Relaxed structures from a DFT study of the gas-phase insertion MoCl5 + SiHCl → Mo(SiHCl2)Cl4

They can include metastable forms and fragments. Learned potentials proposed many of the starting structures.

The reactants' complex (6 Cl, 1 H, 1 Mo and 1 Si atoms, doublet), relaxed in ωB97X-D3(BJ):
9
pbc="F F F"
Mo 0.88 0.38 -0.027
Cl 1.222 2.319 -1.053
Cl -1.557 1.162 -0.387
Cl 2.99 -0.237 0.332
Cl 0.688 -1.158 -1.665
Cl 0.631 0.861 2.179
Si -2 -0.637 0.785
H -0.283 -0.797 0.593
Cl -2.571 -1.893 -0.756
